formula & symmetry & functional & result \\
\hline
MgHfPt$_2$Bi$_2$ & I$\bar{4}$2d & DFT (PBEsol) & elastic stiffness coefficient c$_{33}$ 161.9 GPa; elastic stiffness coefficient c$_{44}$ 42.64 GPa; Hill-averaged Poisson ratio 0.334; polycrystalline P-wave velocity 3.599 km s⁻¹; transverse wave speed c$_T$ in a polycrystalline solid 1.796 km s⁻¹; Debye temperature (elastic) 212.8 K \\
Sc$_3$Rh$_2$ & P$\bar{3}$m1 & DFT (PBEsol) & elastic stiffness coefficient c$_{33}$ 142.2 GPa; elastic stiffness coefficient c$_{44}$ 48.66 GPa; Hill-averaged Poisson ratio 0.361; polycrystalline P-wave velocity 5.132 km s⁻¹; transverse wave speed c$_T$ in a polycrystalline solid 2.392 km s⁻¹; Debye temperature (elastic) 300.4 K \\
Ba$_3$Mg$_2$Zn & P4/mmm & DFT (PBEsol) & elastic stiffness coefficient c$_{33}$ 27.99 GPa; elastic stiffness coefficient c$_{44}$ 19.30 GPa; Hill-averaged Poisson ratio 0.251; polycrystalline P-wave velocity 2.982 km s⁻¹; transverse wave speed c$_T$ in a polycrystalline solid 1.719 km s⁻¹; Debye temperature (elastic) 171.5 K \\
Mg$_4$IrPtAl$_2$ & P$\bar{6}$m2 & DFT (PBEsol) & elastic stiffness coefficient c$_{33}$ 122.5 GPa; elastic stiffness coefficient c$_{44}$ 49.60 GPa; Hill-averaged Poisson ratio 0.292; polycrystalline P-wave velocity 5.011 km s⁻¹; transverse wave speed c$_T$ in a polycrystalline solid 2.718 km s⁻¹; Debye temperature (elastic) 348.0 K \\
Pt$_7$Cu$_2$ & P$\bar{3}$1m & DFT (PBEsol) & elastic stiffness coefficient c$_{33}$ 397.3 GPa; elastic stiffness coefficient c$_{44}$ 63.53 GPa; Hill-averaged Poisson ratio 0.351; polycrystalline P-wave velocity 4.438 km s⁻¹; transverse wave speed c$_T$ in a polycrystalline solid 2.128 km s⁻¹; Debye temperature (elastic) 293.3 K \\
LaYMg$_5$Cd & P4/mmm & DFT (PBEsol) & elastic stiffness coefficient c$_{33}$ 64.33 GPa; elastic stiffness coefficient c$_{44}$ 39.14 GPa; ω$_{max}$(Γ) of the simulation cell 245.0 cm⁻¹; LaYCd$_6$–LaYMg$_6$ mixing energy (P4/mmm endmembers as reference) 6.664 meV atom⁻¹; Hill-averaged Poisson ratio 0.238; polycrystalline P-wave velocity 4.472 km s⁻¹ \\
zircon-type ScVO4 & I41/amd & DFT (r2SCAN) & elastic stiffness coefficient c$_{33}$ 316.5 GPa; elastic stiffness coefficient c$_{44}$ 32.91 GPa; Hill-averaged Poisson ratio 0.356; polycrystalline P-wave velocity 7.885 km s⁻¹; transverse wave speed c$_T$ in a polycrystalline solid 3.724 km s⁻¹; Debye temperature (elastic) 547.9 K \\
Hf$_2$PtNiSi$_2$ & R3m & HISS & elastic stiffness coefficient c$_{33}$ 317.3 GPa; elastic stiffness coefficient c$_{44}$ 86.88 GPa; Hill-averaged Poisson ratio 0.281; polycrystalline P-wave velocity 5.246 km s⁻¹; transverse wave speed c$_T$ in a polycrystalline solid 2.893 km s⁻¹; Debye temperature (elastic) 372.2 K \\
TiTa5Pt2 & P-4m2 & DFT (r2SCAN) & elastic stiffness coefficient c$_{33}$ 441.7 GPa; elastic stiffness coefficient c$_{44}$ 89.49 GPa; Hill-averaged Poisson ratio 0.287; polycrystalline P-wave velocity 4.838 km s⁻¹; transverse wave speed c$_T$ in a polycrystalline solid 2.645 km s⁻¹; Debye temperature (elastic) 341.9 K \\
Rb2AuBr4 & P4/mmm & DFT (r2SCAN) & elastic stiffness coefficient c$_{33}$ 19.24 GPa; elastic stiffness coefficient c$_{44}$ 7.12 GPa; Hill-averaged Poisson ratio 0.259; polycrystalline P-wave velocity 2.159 km s⁻¹; transverse wave speed c$_T$ in a polycrystalline solid 1.231 km s⁻¹; Debye temperature (elastic) 121.3 K \\
Ga$_2$CrAlO$_6$ & R3 & DFT (r2SCAN) & elastic stiffness coefficient c$_{33}$ 388.6 GPa; elastic stiffness coefficient c$_{44}$ 116.3 GPa; ω$_{max}$(Γ) of the simulation cell 711.1 cm⁻¹; largest on-site spin moment 2.564 μB; orbital part of the moment on the most strongly magnetic element -0.023 μB; Hill-averaged Poisson ratio 0.283 \\
TaW$_3$Mo$_2$ & P4/mmm & DFT (PBEsol) & elastic stiffness coefficient c$_{33}$ 507.5 GPa; elastic stiffness coefficient c$_{44}$ 122.3 GPa; Hill-averaged Poisson ratio 0.293; polycrystalline P-wave velocity 5.420 km s⁻¹; transverse wave speed c$_T$ in a polycrystalline solid 2.931 km s⁻¹; Debye temperature (elastic) 387.8 K \\
ZrAuGe2 & P4/nmm & DFT (PBEsol) & elastic stiffness coefficient c$_{33}$ 182.4 GPa; elastic stiffness coefficient c$_{44}$ 64.36 GPa; Hill-averaged Poisson ratio 0.303; polycrystalline P-wave velocity 4.529 km s⁻¹; transverse wave speed c$_T$ in a polycrystalline solid 2.410 km s⁻¹; Debye temperature (elastic) 307.8 K \\
TaNi2P2 & P-3m1 & DFT (PBEsol) & elastic stiffness coefficient c$_{33}$ 309.9 GPa; elastic stiffness coefficient c$_{44}$ 57.12 GPa; Hill-averaged Poisson ratio 0.359; polycrystalline P-wave velocity 5.722 km s⁻¹; transverse wave speed c$_T$ in a polycrystalline solid 2.682 km s⁻¹; Debye temperature (elastic) 380.1 K \\
Ni$_2$CuAl$_5$ & R3m & DFT (PBEsol) & elastic stiffness coefficient c$_{33}$ 238.9 GPa; elastic stiffness coefficient c$_{44}$ 64.66 GPa; Hill-averaged Poisson ratio 0.299; polycrystalline P-wave velocity 6.254 km s⁻¹; transverse wave speed c$_T$ in a polycrystalline solid 3.346 km s⁻¹; Debye temperature (elastic) 465.8 K \\
Mo$_4$Co$_3$ & P6/mmm & HSE03 & elastic stiffness coefficient c$_{33}$ 616.2 GPa; elastic stiffness coefficient c$_{44}$ 126.9 GPa; Hill-averaged Poisson ratio 0.344 \\
AuSn$_5$P$_4$ & I4/mmm & DFT (PBEsol) & elastic stiffness coefficient c$_{33}$ 176.0 GPa; elastic stiffness coefficient c$_{44}$ 19.69 GPa; Hill-averaged Poisson ratio 0.313; polycrystalline P-wave velocity 4.270 km s⁻¹; transverse wave speed c$_T$ in a polycrystalline solid 2.227 km s⁻¹; Debye temperature (elastic) 267.6 K \\
Cd3Y3Au2Ag & P-62m & DFT (r2SCAN) & elastic stiffness coefficient c$_{33}$ 88.24 GPa; elastic stiffness coefficient c$_{44}$ 43.36 GPa; Hill-averaged Poisson ratio 0.361; polycrystalline P-wave velocity 3.614 km s⁻¹; transverse wave speed c$_T$ in a polycrystalline solid 1.685 km s⁻¹; Debye temperature (elastic) 199.7 K \\
CsCdTlCl$_6$ & P312 & DFT (PBEsol) & elastic stiffness coefficient c$_{33}$ 15.81 GPa; elastic stiffness coefficient c$_{44}$ 5.89 GPa; Hill-averaged Poisson ratio 0.342; polycrystalline P-wave velocity 2.500 km s⁻¹; transverse wave speed c$_T$ in a polycrystalline solid 1.224 km s⁻¹; Debye temperature (elastic) 126.5 K \\
FrNbF$_6$ & R$\bar{3}$ & DFT (PBEsol) & elastic stiffness coefficient c$_{33}$ 20.56 GPa; elastic stiffness coefficient c$_{44}$ 2.96 GPa; Hill-averaged Poisson ratio 0.178; polycrystalline P-wave velocity 1.727 km s⁻¹; transverse wave speed c$_T$ in a polycrystalline solid 1.080 km s⁻¹; Debye temperature (elastic) 131.0 K \\
BeNa2SnSe4 & I-42m & DFT (PBEsol) & elastic stiffness coefficient c$_{33}$ 67.16 GPa; elastic stiffness coefficient c$_{44}$ 1.05 GPa; ω$_{max}$(Γ) of the simulation cell 511.1 cm⁻¹; Hill-averaged Poisson ratio 0.414 \\
W4MoC5 & P-6m2 & DFT (PBEsol) & elastic stiffness coefficient c$_{33}$ 969.4 GPa; elastic stiffness coefficient c$_{44}$ 311.8 GPa; Hill-averaged Poisson ratio 0.210 \\
La$_{12}$PdAuIn$_4$ & P$\bar{6}$2m & HISS & elastic stiffness coefficient c$_{33}$ 46.77 GPa; elastic stiffness coefficient c$_{44}$ 22.30 GPa; ω$_{max}$(Γ) of the simulation cell 124.4 cm⁻¹; Hill-averaged Poisson ratio 0.308; polycrystalline P-wave velocity 2.940 km s⁻¹; transverse wave speed c$_T$ in a polycrystalline solid 1.548 km s⁻¹ \\
Mg$_2$Pt$_5$P$_2$ & P4/mmm & DFT (r2SCAN) & elastic stiffness coefficient c$_{33}$ 285.2 GPa; elastic stiffness coefficient c$_{44}$ 67.68 GPa; Hill-averaged Poisson ratio 0.361; polycrystalline P-wave velocity 4.392 km s⁻¹; transverse wave speed c$_T$ in a polycrystalline solid 2.051 km s⁻¹; Debye temperature (elastic) 276.3 K \\